Relaxed structures from a DFT study of Ca on Ga's site next to Si on Ga's site in Ga2O3 (C2/m)

They can include metastable forms and reference structures, such as a clean host or a free molecule. Learned potentials proposed many of the starting structures, and made any amorphous part.

A periodic cell (CaGa66O102Si, charge +1, net moment 1 μB), relaxed in HSE06:
170
Lattice="-3.3664 -4.563 -11.2802 -1.3865 -12.168 5.6401 -10.8923 6.084 -5.6401" pbc="T T T"
Ga -13.571 1.514 -15.264
O -13.078 -4.576 -13.473
O -13.088 -1.517 -13.488
O -13.077 1.535 -13.496
Ga -10.206 -3.037 -12.942
Ga -10.185 0.027 -12.948
O -9.215 -4.562 -12.657
O -9.226 -1.512 -12.642
Ga -13.444 -6.088 -12.319
Ga -13.424 -3.038 -12.336
Ga -13.417 0.01 -12.339
O -5.404 -4.565 -11.668
O -11.534 0.018 -11.651
O -11.539 -6.099 -11.589
O -11.556 -3.038 -11.649
O -13.595 -7.595 -10.909
O -7.455 -6.089 -10.946
O -13.595 -4.581 -10.907
O -7.473 -3.062 -10.911
O -13.596 -1.513 -10.925
Ga -11.751 -10.673 -10.265
Ga -11.724 -7.609 -10.246
Ga -5.574 -6.091 -10.225
Ga -11.729 -4.533 -10.247
Ga -5.563 -3.049 -10.244
Ga -11.721 -1.517 -10.235
Ga -11.721 1.503 -10.22
O -9.839 -4.547 -9.95
Ga -8.879 -9.157 -9.873
O -3.658 -6.096 -9.915
O -9.817 -1.528 -9.909
O -9.811 1.501 -9.921
O -9.804 -7.59 -9.805
Ga -8.792 -6.025 -9.656
Ga -8.828 -3.046 -9.619
Ga -8.837 -0.017 -9.588
O -12.049 -12.17 -9.076
O -12.08 -9.135 -9.124
O -5.867 -4.558 -9.094
O -12.071 -3.039 -9.078
O -5.907 -1.54 -9.065
O -12.058 -0.01 -9.067
O -12.03 3.033 -9.062
O -5.935 -7.619 -9.042
O -12.1 -6.041 -8.963
O -8.344 -9.432 -8.061
O -8.241 -5.846 -7.957
O -8.399 -12.217 -7.81
O -8.427 -3.014 -7.833
O -8.37 -0.004 -7.825
Si -11.71 -6.047 -7.362
Ga -5.463 -13.688 -7.292
Ga -5.431 -10.654 -7.291
Ga -11.722 -9.102 -7.343
Ga -5.394 -7.599 -7.269
Ga -5.444 -4.56 -7.314
Ga -11.632 -3.072 -7.306
Ga -5.462 -1.523 -7.289
Ga -11.598 -0.022 -7.29
Ga -11.581 3.027 -7.282
O -10.595 -10.559 -7.06
O -10.935 -7.446 -7.14
O -10.763 -4.725 -7.087
O -4.458 -12.177 -7.011
O -4.429 -9.143 -7.017
O -4.429 -6.064 -7.028
O -4.457 -3.035 -7.01
O -10.637 -1.561 -6.994
O -10.609 1.499 -6.998
O -10.606 4.561 -7.037
Ga -8.698 -13.745 -6.675
Ca -8.761 -7.576 -6.734
Ga -8.639 -4.533 -6.676
Ga -2.565 -3.043 -6.684
Ga -8.715 -1.512 -6.661
Ga -8.693 1.519 -6.67
Ga -8.707 -10.785 -6.55
O -12.886 -6.02 -6.193
O -6.802 -13.7 -5.993
O -6.792 -10.671 -6.02
O -12.959 -9.129 -5.981
O -6.756 -4.521 -5.999
O -6.804 -1.518 -5.994
O -6.8 1.518 -6
O -6.659 -7.621 -5.924
O -2.704 -4.556 -5.282
O -8.869 -3.024 -5.285
O -2.664 -1.484 -5.282
O -8.857 -0.004 -5.263
O -8.852 3.039 -5.278
O -8.861 -12.228 -5.232
O -8.835 -9.307 -5.23
O -8.83 -5.899 -5.216
Ga -6.942 -12.19 -4.561
Ga -6.941 -9.124 -4.59
Ga -13.069 -7.646 -4.578
Ga -6.943 -6.08 -4.593
Ga -6.939 -3.031 -4.599
Ga -6.958 -0.004 -4.585
Ga -6.959 3.034 -4.596
O -11.13 -7.61 -4.352
O -5.036 -15.214 -4.287
O -5.033 -12.18 -4.273
O -5.03 -9.132 -4.257
O -11.202 -4.532 -4.297
O -5.02 -3.02 -4.27
O -5.041 0 -4.276
O -11.182 1.521 -4.251
O -5.031 -6.076 -4.25
O -11.204 -1.505 -4.246
Ga -4.056 -13.701 -3.979
Ga -4.059 -10.652 -3.98
Ga -10.189 -9.16 -3.974
Ga -4.053 -7.604 -3.99
Ga -10.201 -6.047 -3.987
Ga -4.054 -4.554 -3.995
Ga -10.201 -3.024 -3.977
Ga -4.032 -1.504 -4
Ga -10.193 0.001 -3.963
Ga -10.186 3.04 -3.978
O -7.255 -10.663 -3.429
O -7.326 -7.602 -3.43
O -7.253 -4.538 -3.44
O -7.293 -1.526 -3.421
O -7.298 1.519 -3.435
O -3.59 -13.698 -2.208
O -3.623 -10.636 -2.204
O -9.758 -9.137 -2.201
O -3.592 -7.609 -2.208
O -9.757 -6.079 -2.212
O -3.576 -4.556 -2.225
O -9.731 -3.04 -2.202
O -3.569 -1.518 -2.226
O -3.59 1.499 -2.213
Ga -6.844 -7.596 -1.662
Ga -6.834 -4.555 -1.679
Ga -6.836 -10.645 -1.65
Ga -6.838 -1.521 -1.646
O -5.855 -12.174 -1.363
O -5.859 -9.117 -1.357
O -5.845 -6.075 -1.368
O -11.994 -4.56 -1.392
O -5.848 -3.039 -1.317
Ga -3.951 -12.164 -1.067
Ga -10.083 -7.609 -1.062
Ga -3.92 -6.086 -1.084
Ga -10.081 -4.564 -1.057
Ga -3.909 -3.034 -1.086
Ga -3.928 -0.015 -1.055
Ga -3.952 -9.118 -1.046
O -2.061 -9.118 -0.355
O -8.2 -7.61 -0.376
O -2.049 -6.083 -0.352
O -8.174 -4.555 -0.372
O -2.036 -3.045 -0.349
O -10.252 -6.087 0.346
O -4.078 -4.556 0.303
O -4.08 -10.664 0.365
O -4.108 -7.594 0.377
Ga -2.211 -10.598 1.048
Ga -2.225 -7.584 1.053
Ga -2.192 -4.553 1.054
O -6.474 -6.122 1.323
O -6.431 -9.132 1.372
Ga -5.441 -10.65 1.653
Ga -5.445 -7.615 1.684
O -2.474 -12.172 2.143
O -2.57 -9.104 2.216
O -2.578 -6.056 2.223
Ga -2.084 -12.169 3.954

A periodic cell (CaGa66O102Si), relaxed in HSE06:
170
Lattice="-3.3664 -4.563 -11.2802 -1.3865 -12.168 5.6401 -10.8923 6.084 -5.6401" pbc="T T T"
Ga -13.585 1.515 -15.268
O -13.088 -4.57 -13.493
O -13.103 -1.522 -13.495
O -13.125 1.508 -13.499
Ga -10.236 0.025 -12.951
Ga -10.209 -3.031 -12.943
O -9.213 -4.553 -12.668
O -9.248 -1.491 -12.644
Ga -13.428 -6.087 -12.334
Ga -13.438 -3.046 -12.339
Ga -13.45 -0.006 -12.336
O -11.539 -6.098 -11.652
O -11.561 -3.036 -11.654
O -5.414 -4.554 -11.647
O -11.562 -0.002 -11.647
O -13.578 -7.632 -10.898
O -7.457 -6.082 -10.942
O -13.599 -4.571 -10.926
O -7.475 -3.042 -10.909
O -13.608 -1.517 -10.922
Ga -11.722 -4.554 -10.254
Ga -11.728 -10.684 -10.247
Ga -11.69 -7.6 -10.239
Ga -5.578 -6.085 -10.225
Ga -5.571 -3.032 -10.24
Ga -11.725 -1.533 -10.231
Ga -11.713 1.485 -10.241
O -9.825 -4.542 -9.967
O -3.659 -6.093 -9.937
O -9.814 -1.521 -9.912
O -9.816 1.502 -9.944
O -9.787 -7.614 -9.815
Ga -8.8 -9.179 -9.65
Ga -8.806 -6.04 -9.654
Ga -8.825 -3.042 -9.611
Ga -8.815 -0.008 -9.624
O -12.065 -12.183 -9.081
O -5.899 -7.606 -9.061
O -12.08 -6.084 -9.113
O -5.865 -4.549 -9.091
O -12.062 -3.05 -9.073
O -5.908 -1.514 -9.079
O -12.069 -0.01 -9.076
O -11.985 3.053 -9.134
O -12.092 -9.177 -8.958
O -8.232 -9.372 -7.957
O -8.241 -5.847 -7.959
O -8.365 0.011 -7.85
O -8.432 -12.197 -7.83
O -8.379 -2.994 -7.839
Si -11.705 -9.165 -7.358
Ga -5.452 -13.687 -7.29
Ga -5.435 -10.656 -7.303
Ga -5.428 -7.608 -7.273
Ga -11.702 -6.101 -7.332
Ga -5.466 -4.56 -7.306
Ga -11.591 -3.068 -7.297
Ga -5.461 -1.517 -7.303
Ga -11.602 -0.012 -7.301
Ga -11.594 3.039 -7.322
O -10.76 -10.489 -7.084
O -10.936 -7.768 -7.124
O -4.443 -12.181 -7.008
O -4.441 -9.139 -7.023
O -4.455 -6.069 -7.019
O -10.64 -4.623 -7.022
O -4.469 -3.035 -7.019
O -10.621 -1.533 -7.01
O -10.616 1.515 -7.033
O -10.605 4.562 -7.036
Ca -8.74 -7.607 -6.752
Ga -8.712 -13.702 -6.667
Ga -8.635 -10.67 -6.672
Ga -8.684 -4.529 -6.683
Ga -2.57 -3.05 -6.71
Ga -8.701 -1.502 -6.677
Ga -8.698 1.521 -6.689
O -12.888 -9.196 -6.193
O -6.801 -13.692 -6.002
O -6.751 -10.696 -5.991
O -12.96 -6.081 -5.974
O -6.771 -4.522 -5.986
O -6.797 -1.503 -6.005
O -6.798 1.52 -6.007
O -6.644 -7.612 -5.888
O -8.867 -12.183 -5.286
O -2.689 -4.535 -5.283
O -8.851 -3.011 -5.275
O -2.668 -1.551 -5.277
O -8.856 0.009 -5.282
O -8.855 3.039 -5.284
O -8.824 -9.313 -5.208
O -8.824 -5.913 -5.197
Ga -6.939 -12.165 -4.591
Ga -6.939 -9.125 -4.578
Ga -13.07 -7.554 -4.573
Ga -6.947 -6.079 -4.581
Ga -6.947 -3.045 -4.595
Ga -6.952 -0.006 -4.601
Ga -6.964 3.025 -4.602
O -5.038 -15.203 -4.277
O -5.021 -12.177 -4.263
O -11.136 -7.593 -4.333
O -5.027 -3.028 -4.27
O -11.178 -1.528 -4.266
O -5.032 -0.004 -4.276
O -11.18 1.519 -4.282
O -5.021 -9.142 -4.23
O -5.024 -6.067 -4.24
O -11.203 -4.547 -4.246
Ga -4.044 -13.693 -3.976
Ga -4.035 -10.657 -3.968
Ga -10.196 -9.154 -3.99
Ga -4.059 -7.603 -3.979
Ga -10.177 -6.048 -3.961
Ga -4.043 -4.549 -3.983
Ga -10.185 -3.042 -3.974
Ga -4.035 -1.518 -3.99
Ga -10.199 -0.003 -3.983
Ga -10.199 3.039 -3.988
O -7.25 -10.664 -3.418
O -7.319 -7.605 -3.413
O -7.254 -4.542 -3.404
O -7.287 -1.521 -3.441
O -7.294 1.513 -3.44
O -3.591 -13.685 -2.2
O -3.576 -10.658 -2.187
O -9.766 -9.132 -2.21
O -3.594 -7.605 -2.199
O -9.743 -6.077 -2.18
O -3.574 -4.551 -2.212
O -9.721 -3.055 -2.195
O -3.578 -1.519 -2.217
O -3.613 1.524 -2.198
Ga -6.833 -7.603 -1.653
Ga -6.829 -1.514 -1.671
Ga -6.824 -10.648 -1.647
Ga -6.825 -4.555 -1.633
O -5.845 -12.176 -1.352
O -5.843 -9.123 -1.354
O -5.844 -6.082 -1.358
O -11.988 -4.559 -1.36
O -5.845 -3.03 -1.328
Ga -10.08 -7.615 -1.055
Ga -3.925 -6.08 -1.054
Ga -3.921 -3.038 -1.052
Ga -3.932 -0.002 -1.052
Ga -3.949 -12.17 -1.031
Ga -3.933 -9.122 -1.041
Ga -10.08 -4.56 -1.027
O -2.046 -9.128 -0.355
O -8.195 -7.617 -0.371
O -2.046 -6.088 -0.365
O -2.036 -3.039 -0.374
O -8.167 -4.56 -0.303
O -4.089 -4.563 0.342
O -4.101 -10.646 0.377
O -4.1 -7.601 0.377
O -10.236 -6.081 0.377
Ga -2.201 -7.604 1.046
Ga -2.215 -10.622 1.064
Ga -2.206 -4.564 1.056
O -6.472 -6.108 1.337
O -6.442 -9.131 1.368
Ga -5.45 -10.643 1.667
Ga -5.456 -7.608 1.661
O -2.54 -12.154 2.221
O -2.561 -9.113 2.22
O -2.497 -6.096 2.198
Ga -2.084 -12.161 3.997

A periodic cell (CaGa66O102Si, charge +1, net moment 1 μB), relaxed in DD-r2SCAN (26.5% exact exchange):
170
Lattice="-3.3153 -4.5262 -11.2031 -1.3831 -12.0698 5.6015 -10.7797 6.0349 -5.6015" pbc="T T T"
Ga -13.412 1.503 -15.159
O -12.923 -4.538 -13.38
O -12.935 -1.504 -13.396
O -12.922 1.525 -13.403
Ga -10.093 -3.012 -12.854
Ga -10.072 0.027 -12.859
O -9.106 -4.526 -12.573
O -9.115 -1.5 -12.558
Ga -13.269 0.011 -12.253
Ga -13.293 -6.037 -12.233
Ga -13.275 -3.012 -12.25
O -5.331 -4.528 -11.584
O -11.424 -3.011 -11.565
O -11.403 0.018 -11.568
O -11.407 -6.049 -11.504
O -7.368 -6.04 -10.875
O -13.453 -1.5 -10.853
O -13.45 -7.532 -10.835
O -13.45 -4.542 -10.835
O -7.386 -3.038 -10.84
Ga -11.625 -10.586 -10.194
Ga -11.598 -7.544 -10.171
Ga -5.505 -6.041 -10.156
Ga -11.602 -4.494 -10.177
Ga -5.494 -3.023 -10.175
Ga -11.594 -1.502 -10.166
Ga -11.596 1.494 -10.151
O -9.731 -4.507 -9.878
O -9.704 1.492 -9.85
Ga -8.781 -9.082 -9.817
O -3.609 -6.046 -9.844
O -9.71 -1.514 -9.838
O -9.696 -7.527 -9.727
Ga -8.688 -5.974 -9.591
Ga -8.721 -3.019 -9.552
Ga -8.733 -0.015 -9.522
O -11.959 -9.061 -9.06
O -11.93 -12.072 -9.013
O -5.873 -7.557 -8.98
O -5.802 -4.52 -9.033
O -11.948 -3.012 -9.014
O -5.845 -1.527 -9.003
O -11.936 -0.007 -9.005
O -11.91 3.012 -9
O -11.975 -5.988 -8.9
O -8.233 -9.359 -8.016
O -8.139 -5.786 -7.905
O -8.298 -12.119 -7.759
O -8.326 -2.984 -7.78
O -8.268 0 -7.772
Ga -11.606 -9.035 -7.292
Si -11.588 -5.995 -7.307
Ga -5.389 -4.522 -7.264
Ga -11.511 -3.041 -7.255
Ga -5.404 -13.576 -7.243
Ga -5.371 -10.568 -7.242
Ga -5.334 -7.536 -7.222
Ga -5.405 -1.51 -7.24
Ga -11.481 -0.017 -7.241
Ga -11.464 3.006 -7.233
O -10.826 -7.389 -7.09
O -4.4 -12.079 -6.965
O -10.48 -10.476 -7.018
O -4.374 -9.069 -6.972
O -4.374 -6.011 -6.982
O -10.641 -4.681 -7.037
O -4.403 -3.009 -6.964
O -10.495 1.491 -6.953
O -10.491 4.527 -6.991
O -10.521 -1.542 -6.948
Ca -8.665 -7.514 -6.7
Ga -8.603 -13.634 -6.629
Ga -8.556 -4.492 -6.628
Ga -2.529 -3.017 -6.637
Ga -8.619 -1.495 -6.615
Ga -8.598 1.51 -6.625
Ga -8.615 -10.701 -6.506
O -12.752 -5.966 -6.139
O -6.716 -10.587 -5.977
O -6.683 -4.481 -5.953
O -6.724 1.508 -5.956
O -6.725 -13.589 -5.949
O -12.826 -9.056 -5.935
O -6.582 -7.558 -5.882
O -6.728 -1.504 -5.949
O -8.781 -2.997 -5.252
O -8.772 -12.131 -5.2
O -8.746 -9.233 -5.201
O -8.742 -5.85 -5.185
O -2.674 -4.518 -5.249
O -2.634 -1.47 -5.25
O -8.767 -0.001 -5.23
O -8.762 3.017 -5.246
Ga -6.872 -9.05 -4.56
Ga -6.874 -6.03 -4.566
Ga -6.87 -3.005 -4.569
Ga -6.887 -0.002 -4.554
Ga -6.888 3.011 -4.565
Ga -6.871 -12.091 -4.532
Ga -12.94 -7.581 -4.548
O -4.983 -15.09 -4.254
O -11.022 -7.546 -4.317
O -11.09 -4.494 -4.262
O -4.982 -12.081 -4.241
O -4.979 -9.058 -4.225
O -4.981 -6.025 -4.217
O -4.97 -2.994 -4.237
O -11.093 -1.493 -4.213
O -4.989 0.002 -4.245
O -11.072 1.509 -4.219
Ga -4.007 -13.589 -3.95
Ga -4.01 -10.565 -3.952
Ga -4.006 -7.542 -3.964
Ga -10.093 -5.998 -3.957
Ga -4.006 -4.516 -3.968
Ga -3.984 -1.491 -3.972
Ga -10.078 3.017 -3.951
Ga -10.082 -9.082 -3.948
Ga -10.093 -2.998 -3.946
Ga -10.085 0.002 -3.934
O -7.19 -10.576 -3.406
O -7.26 -7.539 -3.408
O -7.19 -4.5 -3.417
O -7.228 -1.512 -3.397
O -7.232 1.508 -3.411
O -3.543 -13.585 -2.192
O -3.577 -10.549 -2.19
O -9.653 -9.061 -2.188
O -3.547 -7.546 -2.195
O -9.651 -6.027 -2.195
O -3.531 -4.518 -2.211
O -9.625 -3.014 -2.185
O -3.525 -1.505 -2.212
O -3.544 1.487 -2.199
Ga -6.782 -7.533 -1.652
Ga -6.774 -4.517 -1.669
Ga -6.775 -10.557 -1.64
Ga -6.777 -1.509 -1.635
O -5.797 -12.074 -1.357
O -5.8 -9.041 -1.351
O -5.787 -6.024 -1.36
O -11.875 -4.522 -1.384
O -5.789 -3.015 -1.307
Ga -3.913 -12.064 -1.058
Ga -9.984 -7.546 -1.054
Ga -3.879 -6.036 -1.077
Ga -3.868 -3.008 -1.079
Ga -3.911 -9.043 -1.039
Ga -9.982 -4.525 -1.046
Ga -3.888 -0.013 -1.048
O -2.038 -9.042 -0.35
O -8.12 -7.547 -0.37
O -8.092 -4.516 -0.363
O -2.027 -6.032 -0.346
O -2.014 -3.019 -0.343
O -10.159 -6.036 0.341
O -4.042 -4.518 0.296
O -4.047 -10.576 0.358
O -4.072 -7.531 0.369
Ga -2.194 -10.513 1.04
Ga -2.206 -7.522 1.046
Ga -2.176 -4.516 1.046
O -6.42 -6.073 1.317
O -6.376 -9.057 1.365
Ga -5.389 -10.562 1.641
Ga -5.392 -7.552 1.672
O -2.464 -12.071 2.13
O -2.558 -9.03 2.201
O -2.565 -6.007 2.208
Ga -2.077 -12.068 3.927

A periodic cell (CaGa66O102Si), relaxed in DD-r2SCAN (26.5% exact exchange):
170
Lattice="-3.3153 -4.5262 -11.2031 -1.3831 -12.0698 5.6015 -10.7797 6.0349 -5.6015" pbc="T T T"
Ga -13.428 1.502 -15.163
O -12.934 -4.534 -13.399
O -12.949 -1.51 -13.402
O -12.971 1.496 -13.407
Ga -10.096 -3.01 -12.854
Ga -10.119 0.02 -12.86
O -9.103 -4.518 -12.582
O -9.136 -1.484 -12.558
Ga -13.29 -3.022 -12.253
Ga -13.301 -0.006 -12.251
Ga -13.28 -6.038 -12.247
O -11.408 -6.05 -11.566
O -5.34 -4.519 -11.565
O -11.431 -3.013 -11.57
O -11.431 -0.003 -11.564
O -7.371 -6.034 -10.871
O -13.456 -4.534 -10.854
O -13.465 -1.505 -10.851
O -13.434 -7.57 -10.825
O -7.389 -3.019 -10.838
Ga -11.602 -10.598 -10.176
Ga -11.565 -7.539 -10.166
Ga -5.509 -6.036 -10.157
Ga -11.596 -4.517 -10.183
Ga -5.503 -3.008 -10.171
Ga -11.599 -1.52 -10.162
Ga -11.587 1.474 -10.172
O -3.61 -6.045 -9.867
O -9.718 -4.505 -9.894
O -9.708 1.49 -9.871
O -9.707 -1.509 -9.84
O -9.68 -7.552 -9.738
Ga -8.695 -9.104 -9.585
Ga -8.701 -5.991 -9.588
Ga -8.711 -0.008 -9.555
Ga -8.719 -3.017 -9.543
O -11.866 3.027 -9.07
O -11.942 -12.085 -9.017
O -5.837 -7.545 -9
O -11.959 -6.033 -9.048
O -5.799 -4.511 -9.031
O -11.941 -3.025 -9.01
O -5.846 -1.502 -9.017
O -11.947 -0.009 -9.014
O -11.967 -9.104 -8.895
O -8.13 -9.305 -7.904
O -8.133 -5.787 -7.908
O -8.332 -12.101 -7.777
O -8.276 -2.967 -7.785
O -8.264 0.012 -7.795
Ga -5.381 -10.57 -7.254
Si -11.584 -9.092 -7.303
Ga -11.585 -6.045 -7.28
Ga -5.411 -4.525 -7.257
Ga -5.405 -1.506 -7.254
Ga -11.485 -0.01 -7.253
Ga -11.478 3.016 -7.272
Ga -5.394 -13.576 -7.241
Ga -5.371 -7.547 -7.226
Ga -11.474 -3.04 -7.247
O -10.826 -7.701 -7.074
O -4.389 -12.082 -6.962
O -10.639 -10.408 -7.034
O -4.388 -9.066 -6.978
O -4.401 -6.02 -6.974
O -10.523 -4.583 -6.976
O -4.415 -3.011 -6.973
O -10.506 -1.519 -6.964
O -10.502 1.504 -6.986
O -10.491 4.526 -6.99
Ca -8.646 -7.543 -6.716
Ga -2.536 -3.026 -6.662
Ga -8.616 -13.594 -6.621
Ga -8.55 -10.586 -6.624
Ga -8.588 -4.489 -6.634
Ga -8.606 -1.488 -6.629
Ga -8.603 1.51 -6.641
O -12.754 -9.125 -6.139
O -6.725 -13.582 -5.957
O -6.721 -1.49 -5.958
O -6.722 1.508 -5.961
O -6.678 -10.612 -5.945
O -12.826 -6.03 -5.928
O -6.694 -4.483 -5.939
O -6.569 -7.55 -5.845
O -8.779 -12.085 -5.253
O -2.659 -4.5 -5.251
O -8.765 3.015 -5.251
O -8.737 -9.238 -5.178
O -8.736 -5.863 -5.165
O -8.762 -2.986 -5.241
O -2.637 -1.54 -5.245
O -8.766 0.01 -5.247
Ga -6.87 -12.067 -4.56
Ga -6.877 -6.03 -4.551
Ga -6.876 -3.019 -4.562
Ga -6.881 -0.005 -4.569
Ga -6.892 3.002 -4.57
Ga -6.871 -9.053 -4.549
Ga -12.942 -7.496 -4.544
O -11.028 -7.533 -4.299
O -4.986 -15.08 -4.246
O -4.97 -12.079 -4.23
O -4.971 -9.07 -4.198
O -4.973 -6.018 -4.207
O -11.093 -4.511 -4.213
O -4.975 -3.003 -4.237
O -11.067 -1.517 -4.234
O -4.98 -0.003 -4.243
O -11.069 1.506 -4.25
Ga -10.089 -9.08 -3.96
Ga -4.013 -7.543 -3.952
Ga -3.996 -4.513 -3.956
Ga -3.986 -1.505 -3.963
Ga -10.092 -0.004 -3.954
Ga -10.091 3.013 -3.96
Ga -3.996 -13.583 -3.947
Ga -3.988 -10.572 -3.94
Ga -10.072 -6.001 -3.933
Ga -10.078 -3.019 -3.944
O -7.186 -10.579 -3.394
O -7.253 -7.544 -3.39
O -7.189 -4.505 -3.379
O -7.222 -1.508 -3.415
O -7.228 1.501 -3.415
O -3.545 -13.576 -2.184
O -3.532 -10.573 -2.173
O -9.661 -9.057 -2.194
O -3.549 -7.545 -2.186
O -9.64 -6.027 -2.166
O -3.53 -4.515 -2.197
O -9.618 -3.03 -2.179
O -3.533 -1.508 -2.202
O -3.567 1.509 -2.184
Ga -6.768 -1.504 -1.658
Ga -6.763 -10.563 -1.636
Ga -6.771 -7.543 -1.643
Ga -6.764 -4.52 -1.621
O -5.785 -6.034 -1.351
O -11.871 -4.522 -1.353
O -5.787 -12.079 -1.345
O -5.785 -9.051 -1.347
O -5.787 -3.008 -1.32
Ga -3.909 -12.072 -1.023
Ga -3.893 -9.049 -1.035
Ga -9.982 -7.553 -1.047
Ga -3.885 -6.032 -1.047
Ga -9.981 -4.524 -1.019
Ga -3.882 -3.014 -1.045
Ga -3.891 -0.003 -1.044
O -8.115 -7.555 -0.364
O -2.024 -6.039 -0.36
O -2.014 -3.015 -0.367
O -2.024 -9.055 -0.35
O -8.088 -4.523 -0.296
O -4.053 -4.527 0.336
O -4.067 -10.56 0.37
O -4.065 -7.54 0.37
O -10.143 -6.032 0.372
Ga -2.183 -7.544 1.037
Ga -2.188 -4.528 1.048
Ga -2.199 -10.538 1.056
O -6.415 -6.058 1.332
O -6.386 -9.056 1.361
Ga -5.397 -10.557 1.656
Ga -5.401 -7.547 1.651
O -2.529 -12.058 2.205
O -2.549 -9.041 2.204
O -2.483 -6.049 2.182
Ga -2.077 -12.063 3.968

A periodic cell (CaGa66O102Si), relaxed in r2SCAN:
170
Lattice="-3.3555 -4.5596 -11.2827 -1.3864 -12.1589 5.6413 -10.8701 6.0794 -5.6413" pbc="T T T"
Ga -13.552 1.514 -15.269
O -13.043 -4.568 -13.494
O -13.058 -1.521 -13.497
O -13.081 1.507 -13.502
Ga -10.214 0.022 -12.954
Ga -10.191 -3.03 -12.948
O -9.19 -4.55 -12.675
O -9.223 -1.493 -12.65
Ga -13.399 -6.084 -12.335
Ga -13.41 -3.045 -12.341
Ga -13.421 -0.006 -12.338
O -11.533 -3.034 -11.65
O -11.51 -6.093 -11.646
O -5.396 -4.552 -11.645
O -11.533 -0.003 -11.644
O -13.552 -7.625 -10.904
O -7.442 -6.079 -10.949
O -13.574 -4.568 -10.934
O -7.46 -3.041 -10.917
O -13.584 -1.517 -10.93
Ga -11.698 -4.55 -10.255
Ga -11.704 -10.675 -10.246
Ga -11.666 -7.595 -10.236
Ga -5.565 -6.081 -10.228
Ga -5.558 -3.03 -10.242
Ga -11.701 -1.531 -10.233
Ga -11.69 1.485 -10.243
O -9.805 -4.538 -9.962
O -3.65 -6.09 -9.936
O -9.795 -1.52 -9.909
O -9.796 1.502 -9.941
O -9.766 -7.608 -9.802
Ga -8.78 -6.034 -9.652
Ga -8.773 -9.172 -9.649
Ga -8.799 -3.038 -9.609
Ga -8.792 -0.007 -9.621
O -12.054 -12.174 -9.081
O -5.903 -7.601 -9.064
O -12.07 -6.079 -9.113
O -5.863 -4.544 -9.095
O -12.054 -3.048 -9.074
O -5.912 -1.512 -9.081
O -12.061 -0.01 -9.079
O -11.979 3.049 -9.135
O -12.076 -9.17 -8.957
O -8.193 -9.368 -7.958
O -8.197 -5.835 -7.962
O -8.329 0.012 -7.851
O -8.398 -12.189 -7.832
O -8.341 -2.99 -7.84
Si -11.682 -9.157 -7.356
Ga -5.445 -13.677 -7.295
Ga -5.432 -10.648 -7.307
Ga -5.423 -7.603 -7.278
Ga -11.682 -6.092 -7.333
Ga -5.462 -4.558 -7.311
Ga -11.572 -3.064 -7.301
Ga -5.456 -1.516 -7.307
Ga -11.583 -0.011 -7.307
Ga -11.575 3.037 -7.325
O -10.73 -10.482 -7.085
O -10.914 -7.759 -7.123
O -4.432 -12.171 -7.013
O -4.432 -9.133 -7.03
O -4.445 -6.065 -7.027
O -10.612 -4.618 -7.028
O -4.459 -3.033 -7.024
O -10.596 -1.531 -7.016
O -10.592 1.514 -7.039
O -10.581 4.559 -7.043
Ca -8.721 -7.598 -6.767
Ga -8.691 -13.693 -6.669
Ga -8.626 -10.662 -6.674
Ga -8.664 -4.524 -6.683
Ga -2.565 -3.048 -6.711
Ga -8.682 -1.5 -6.678
Ga -8.679 1.521 -6.69
O -12.86 -9.19 -6.181
O -6.784 -13.681 -5.998
O -6.738 -10.687 -5.986
O -12.931 -6.075 -5.968
O -6.754 -4.519 -5.98
O -6.78 -1.503 -5.998
O -6.781 1.519 -6.002
O -6.631 -7.605 -5.887
O -8.854 -12.173 -5.293
O -2.688 -4.534 -5.29
O -8.837 -3.009 -5.281
O -2.665 -1.551 -5.284
O -8.841 0.009 -5.287
O -8.84 3.037 -5.29
O -8.812 -9.3 -5.218
O -8.811 -5.911 -5.206
Ga -6.929 -12.156 -4.592
Ga -6.93 -9.12 -4.582
Ga -13.047 -7.553 -4.575
Ga -6.937 -6.075 -4.583
Ga -6.935 -3.041 -4.593
Ga -6.94 -0.005 -4.6
Ga -6.95 3.024 -4.602
O -5.03 -15.191 -4.274
O -5.015 -12.167 -4.258
O -11.119 -7.589 -4.327
O -5.019 -3.026 -4.264
O -11.157 -1.529 -4.262
O -5.024 -0.004 -4.271
O -11.159 1.517 -4.279
O -5.015 -9.136 -4.226
O -5.018 -6.063 -4.235
O -11.184 -4.545 -4.242
Ga -4.032 -13.682 -3.974
Ga -4.024 -10.649 -3.965
Ga -10.171 -9.146 -3.986
Ga -4.049 -7.599 -3.978
Ga -10.153 -6.046 -3.96
Ga -4.032 -4.547 -3.981
Ga -10.16 -3.042 -3.971
Ga -4.021 -1.517 -3.988
Ga -10.175 -0.004 -3.979
Ga -10.174 3.035 -3.985
O -7.255 -10.656 -3.419
O -7.323 -7.6 -3.416
O -7.258 -4.539 -3.404
O -7.291 -1.519 -3.439
O -7.297 1.513 -3.44
O -3.567 -13.675 -2.2
O -3.553 -10.651 -2.188
O -9.729 -9.124 -2.209
O -3.571 -7.6 -2.201
O -9.707 -6.072 -2.181
O -3.551 -4.548 -2.212
O -9.686 -3.053 -2.194
O -3.555 -1.519 -2.216
O -3.588 1.521 -2.199
Ga -6.826 -7.598 -1.658
Ga -6.822 -1.514 -1.672
Ga -6.817 -10.641 -1.65
Ga -6.818 -4.553 -1.635
O -5.833 -12.168 -1.357
O -5.831 -9.117 -1.359
O -5.832 -6.078 -1.363
O -11.964 -4.556 -1.365
O -5.834 -3.029 -1.329
Ga -10.06 -7.608 -1.055
Ga -3.917 -6.077 -1.055
Ga -3.913 -3.037 -1.053
Ga -3.923 -0.003 -1.053
Ga -3.941 -12.161 -1.031
Ga -3.925 -9.116 -1.043
Ga -10.06 -4.557 -1.027
O -8.177 -7.611 -0.365
O -2.039 -6.084 -0.36
O -2.03 -3.038 -0.367
O -2.039 -9.122 -0.35
O -8.149 -4.557 -0.296
O -4.085 -4.56 0.337
O -4.099 -10.638 0.37
O -4.096 -7.596 0.37
O -10.221 -6.077 0.372
Ga -2.198 -7.6 1.045
Ga -2.214 -10.616 1.066
Ga -2.203 -4.562 1.057
O -6.462 -6.103 1.344
O -6.433 -9.124 1.373
Ga -5.436 -10.635 1.67
Ga -5.441 -7.603 1.664
O -2.556 -12.147 2.22
O -2.575 -9.107 2.22
O -2.507 -6.094 2.197
Ga -2.088 -12.153 3.993
